With r²SCAN, we obtain for a neutral missing Sb atom in schafarzikite-type zinc antimonite (Sb-rich) a formation energy without structural relaxation of 8.14 eV and a net moment change of 1 μB.